Computed values

Formula, Symmetry, System, Method, Remark, Result, experiment
tetragonal La2Ni2GeSi, P4mm, "Cu on the Si site (Cu(Si)), 1/4 substitution", PBEsol, -, density of states within about 0.4 eV of the Fermi energy 0.796 states/eV per atom, -
hexagonal Ni6In2SnSb, P-6m2, "(11-20) surface, film thickness 8.3 Å", LDA, -, vacuum work function 4.86 eV, -
tetragonal La2CoZnBi, P4/mmm, "neutral interstitial H atom (H(i)), pure-element reservoirs, 30-atom supercell", r²SCAN, -, formation enthalpy 0.41 eV, -
trigonal Hf3Zr5N8, P3m1, "Ta on the Zr site (Ta(Zr)) (site 2 of 5), 6.67% Ta substitution", BEEF-vdW, -, density of states within about 0.4 eV of the Fermi energy 0.275 states/eV per atom, -
monoclinic Hg3ZnS4, Cm, "(010) surface, film thickness 6.1 Å", HSE06, -, avg. NN distance r_NN 2.401 Å; z_max − z_min of the slab's atomic positions 4.468 Å; separation of the closest pair of atoms 2.275 Å, -
orthorhombic Cd4STe3, Pmm2, "Cl on the Te site (Cl(Te)) (site 2 of 2), 1/12 substitution", PBEsol, -, substitution energy E_sub 0.10 eV, -
monoclinic Au3InAl, P21/m, "(010) surface, film thickness 4.3 Å", v2-sregTM, -, density of states within about 0.2 eV of the Fermi energy 0.474 states/eV per atom, -
tetragonal ZrPt6Cu, P4/mmm, -, PBEsol, -, computed VBM–CBM gap 0.00 eV, -
tetragonal Co3NiCu3, I4mm, "(100) surface, film thickness 5.0 Å", PBEsol, -, net magnetic moment μ 0.83 μB per atom, -
MgZn2S2Se, Imm2, -, r²SCAN, -, hole effective mass (harmonic mean over directions) 0.511 m₀, -
rhombohedral Y2NO, R-3m, -, HSE06, -, density of states within about 0.2 eV of the Fermi energy 0.218 states/eV per atom; mean magnitude of the group velocity on the Fermi surface 8.808 10⁵ m/s, -
Zr2Co2Au, P4/mbm, "(100) surface, 10.4 Å film", MACE-MPA-0 (machine-learned potential), -, γ_surf 1.86 J/m2, -
rhombohedral Cs3GaF6, R-3, "(11-20) surface, film thickness 13.4 Å", HSE06, -, ionisation energy 8.18 eV, -
orthorhombic Au6CuAl2, Fmmm, "(010) surface, film thickness 11.2 Å", BEEF-vdW, doubtful: it includes the strain energy of another functional's geometry, γ_surf 0.70 J/m2, -
monoclinic HgZn3Se4, Cm, -, LDA, doubtful: it includes the strain energy of another functional's geometry, formation enthalpy -0.54 eV/atom, -
monoclinic YSc2InN4, C2/m, -, SCAN, doubtful: it includes the strain energy of another functional's geometry, formation enthalpy -1.55 eV/atom, -
tetragonal SrCu2AsSb, P4/nmm, "Bi on the Sb site (Bi(Sb)), 1/8 substitution", r²SCAN, -, density of states within about 0.4 eV of the Fermi energy 0.342 states/eV per atom, -
monoclinic PtPd2Au, C2/m, "Ag on the Au site (Ag(Au)), 1/9 substitution", HSE06, -, density of states within about 0.4 eV of the Fermi energy 0.839 states/eV per atom, -
triclinic Ag6Ga4Al2Se9S3, P1, -, r²SCAN, -, effective mass of electrons 0.15 m₀, -
CsRbTeCl4Br2, I-4m2, -, r²SCAN, -, "energy of mixing ΔE_mix (reference states: Cs2TeCl4Br2 and Rb2TeCl4Br2, both in space group I4/mmm) 1.600 meV/atom", -
tetragonal In2GaP2As, I-4m2, -, r²SCAN, -, a-axis lattice constant 4.103 Å; c-axis length 17.59 Å, -
YWN3, P21/m, "Ca substituting for Y, 1 in 8", r²SCAN, -, a-axis lattice constant 5.725 Å; lattice parameter b 3.633 Å; c-axis length 7.951 Å; average distance from the dopant site to its 6 nearest neighbors 2.464 Å; volume change per atom 0.531 %, -
beta-Be3N2, -, "(10-10) surface, film thickness 4.9 Å", HSE06, -, γ_surf 1.74 J/m2, -
orthorhombic Ba2Ag4Bi3Sb, C222, "Mn on the Bi site (Mn(Bi)) (5-fold site), 1/9 substitution", r²SCAN, doubtful, substitution energy E_sub 1.59 eV, -
Cd2OS, P3m1, "neutral Cd vacancy (next to 1 O), 36-atom cell", HSE06, doubtful, net magnetic moment of the simulation cell (spin only) 2 μ_B, -
Fe8Co5Ni3, P4mm, "Ru substituting for Fe (site 8 of 8), 6.25% Ru", r2SCAN+rVV10, -, density of states within about 0.4 eV of the Fermi energy 0.761 states/eV per atom; spin polarisation of the electronic states near the Fermi level -64.57 %; net magnetic moment of the simulation cell (spin only) 69.8 μ_B; maximum site-projected spin moment 3.182 μ_B, -
Sn3Ge2Si7, Cm, "neutral Sn vacancy (next to 1 Ge, 1 Si and 2 Sn), 36-atom cell, from the pure elements", AM05, doubtful: it includes the strain energy of another functional's geometry, formation enthalpy 0.88 eV, -
orthorhombic BaNb2O6, Pbam, -, r²SCAN, -, formation enthalpy -3.12 eV/atom, -
cubic LiI, Fm-3m, "(110) surface, film thickness 6.3 Å", r2SCAN+rVV10, -, EA 2.00 eV, LiI (Fm-3m): electron affinity 1.4 eV
rhombohedral In5Sn, R32, -, LDA, -, density of states within about 0.2 eV of the Fermi energy 0.492 states/eV per atom, -
tetragonal Ca2IrInN, P4/mmm, -, rev-vdW-DF2, -, density of states within about 0.4 eV of the Fermi energy 0.455 states/eV per atom, -
tetragonal NbNiAl2, P4/mmm, "(110) surface, film thickness 6.0 Å", PBEsol, -, vacuum work function 4.51 eV, -